Simulation summary

| compound | symmetry | system | method | result |
|---|---|---|---|---|
| Bi3Sb3SeTe8 | P1 | tin substitutional on bismuth (site 3 of 3), substituted fraction x = 1/6 | PBE+D3(BJ) | calculated gap between filled and empty levels 0.000 eV |
| ordered Ge0.875Si0.125 | Pmn21 | - | GFN1-xTB (tight binding) | calculated gap between filled and empty levels 0.038 eV |
| ordered In0.75Ga0.25Te0.5Se0.5 | P3m1 | neutral tellurium vacancy (site 1 of 2), 32-atom host supercell | DFT (LDA) | calculated gap between filled and empty levels 0.102 eV |
| 4H-ZnS | P63mc | In substituting for Zn (site 1 of 2), 25% In | DFT-PBE | calculated gap between filled and empty levels 0.000 eV |
| ordered HgS0.25Se0.5Te0.25 | Amm2 | copper substitutional on mercury (next to 2 Se and 2 Te), 12.5% Cu doping | DFT (LDA) | calculated gap between filled and empty levels 0.000 eV |
| MoSeS | P-3m1 | nitrogen substitutional on sulfur (site 2 of 2), substituted fraction x = 1/12 | rev-vdW-DF2 | calculated gap between filled and empty levels 0.000 eV |
| AlGa3In2As6 | P3m1 | neutral interstitial copper, 36-atom host supercell | DFT-PBEsol | calculated gap between filled and empty levels 0.000 eV |
| In3AlAs3Bi | Amm2 | - | DFT (LDA) | calculated gap between filled and empty levels 0.120 eV |
| ordered In0.5Ga0.5Se | R3m | neutral native indium interstitial, (0001) biaxial strain ε = -1.6% (indexed on the ordered crystal's axes), 28 atoms per cell | rev-vdW-DF2 | calculated gap between filled and empty levels 0.000 eV |
| ordered Ge0.5Sn0.5O2 | P21/c | neutral tin vacancy, 36-atom host supercell | DFT-HSE06 | calculated gap between filled and empty levels 0.727 eV; net spin moment of the cell 4 μB; largest spin moment on one atom 0.734 μB |
| ordered Mg0.2Hg0.8Te | F222 | - | DFT (LDA) | calculated gap between filled and empty levels 0.100 eV |
| In2AsSb | P3m1 | neutral In-on-Sb antisite, under +1% of biaxial strain in the (0001) plane, 36-atom cell | DFT-PBE | calculated gap between filled and empty levels 0.000 eV |
| B20 CoSi | - | antimony substitutional on silicon, substituted fraction x = 1/16 | DFT-PBEsol | calculated gap between filled and empty levels 0.000 eV |
| ZnO | P42/mnm | Cu substituting for Zn, 6.25% Cu | DFT-PBEsol | calculated gap between filled and empty levels 0.000 eV |
| ordered GeSe0.25S0.75 | Cm | indium substitutional on germanium (site 1 of 3), substituted fraction x = 1/16 | WC | calculated gap between filled and empty levels 0.000 eV |
| GaAl5P4Sb2 | Cm | Mg substituting for Al (site 3 of 5), 20% Mg | HSEsol | calculated gap between filled and empty levels 0.000 eV |